| Crystal | Case | Theory | Remark | Free-surface segregation energy of an interstitial solute in bulk copper (Cu), solute at its post-cleavage position without relocation (negative if favourable) [eV] |
|---|---|---|---|---|
| O segregated at the Σ9 (114)[11̄0] symmetric tilt grain boundary in fcc Cu | solute coverage of one atom per 1.08 nm² | r2SCAN | not checked against measurements | -2.01 |